Simulation summary

rev-vdW-DF2 gives CH3CHC adsorbed on Al/Sc-terminated Al3Sc(111) (remark: this method missed its lab check) a ΔE$_f$ [CH$_4$(g)/H$_2$(g) reference] of 2.68 eV.
HISS predicts that F on O's site in amorphous In-Ga-Zn oxide (In:Ga:Zn = 5:1:6) (at an O site originally bonded to In at 1.99 Å, In at 2.19 Å, In at 2.20 Å, In at 2.24 Å, Fermi level at the conduction band minimum, against ½F2 and ½O2) (remark: a learned potential made the glass; not checked against measurements; one site in one model) has a formation energy of the defect in the +1 charge state of -0.43 eV and a formation energy of the defect in the -1 charge state of 0.07 eV.
HSE06 (relaxed in HSE06) predicts that interstitial F in amorphous In-Ga-Zn oxide (In:Ga:Zn = 1:2:1) (at a site where it rests at charge -1 as a fluoride ion, with F bonded to Ga at 1.81 Å, Fermi level at the conduction band minimum, against ½F2) (remark: a learned potential made the glass; not checked against measurements; one site in one model) has a formation energy of the defect in the -1 charge state of -3.34 eV.
RPBE//rev-vdW-DF2 gives CH$_3$N(CH$_3$)NH* on Hf/N-terminated HfN(100) (remark: the same calculation in rev-vdW-DF2 missed its lab check; the program warned about an electronic state) an energy of formation from CH$_4$(g), NH$_3$(g) and H$_2$(g) of 2.97 eV.
r2SCAN predicts that the Cl_O defect in a-In-Ga-O (In/Ga = 2/1) (at an O site originally bonded to Ga at 1.85 Å, In at 2.17 Å, In at 2.18 Å, Ga at 2.23 Å, Fermi level at the conduction band minimum, against ½Cl2 and ½O2) (remark: a learned potential made the glass; not checked against measurements; one site in one model; in a larger cell the conduction band may take its electrons) has a formation energy of the defect in the -1 charge state of 3.82 eV.
RPBE//rev-vdW-DF2 predicts that surface-bound CF$_2$C(O)CC(CF$_3$)O on aluminum-terminated θ-CuAl$_2$(001) (remark: the same calculation in rev-vdW-DF2 missed its lab check) has an E$_{form}$ using H$_2$O, CH$_4$, HF and H$_2$ gases as references of 10.30 eV.
r2SCAN gives a single N$_2$ molecule in an interstitial position in amorphous 3:1 In-Ga oxide (at a site beside a void where it rests at charge 0 as an N2 molecule, with N bonded to no metal, and N bonded to no metal, Fermi level at the conduction band minimum, against N2 gas) (remark: a learned potential made the glass; not checked against measurements; without dispersion; one site in one model) a formation energy of the defect in the 0 charge state of 1.53 eV.
optB88-vdW//rev-vdW-DF2 gives SiH$_3$* on N(CH$_3$)$_2$-precovered Mo(110), 4.5 N(CH$_3$)$_2$ nm⁻² (1.12 nm² cell) (remark: the same calculation in rev-vdW-DF2 missed its lab check on clean surfaces; the layer rearranges into a higher form than its reference, and a lower one may exist) a ΔE$_f$ [SiH$_4$(g)/H$_2$(g) reference] of -1.39 eV and a coverage-induced change in adsorption energy from the clean surface (positive if weaker) of 0.56 eV.
r2SCAN+rVV10//rev-vdW-DF2 gives SiH$_2$* on Co/Si-terminated CoSi(100) with Si* preadsorbed at 12.8 nm⁻² (1.17 nm² cell) (remark: the same calculation in rev-vdW-DF2 missed its lab check on clean surfaces; the slab's lower magnetic state isn't used) a ΔE$_f$ [SiH$_4$(g)/H$_2$(g) reference] of -0.35 eV and a coverage-induced change in adsorption energy from the clean surface (positive if weaker) of 0.83 eV.
r2SCAN+rVV10//rev-vdW-DF2 predicts that cyclo[CH(SiCl$_2$)CHCHCHCH] adsorbed on the Si-terminated (112) surface of tetragonal MoSi$_2$ (remark: the same calculation in rev-vdW-DF2 missed its lab check; the surface itself rearranges) has an E$_{form}$ using HCl, SiH$_4$, CH$_4$ and H$_2$ gases as references of 2.61 eV.
rev-vdW-DF2 gives SiBrCl adsorbed on Si-terminated ZrSi2(021) (axes c < a < b) (remark: this method missed its lab check; some starts fell apart, so it may be short-lived) an E$_{form}$ using HCl, SiH$_4$, HBr and H$_2$ gases as references of -2.57 eV.
rev-vdW-DF2 gives atomic hydrogen adsorbed on ruthenium (0001) with oxygen preadsorbed at 9.8 atoms/nm² (1.02 nm² cell) (remark: this method missed its lab check on clean surfaces) a ΔE$_f$ (vs. H$_2$(g)) of -0.20 eV and a coverage-induced change in adsorption energy from the clean surface (positive if weaker) of 0.42 eV.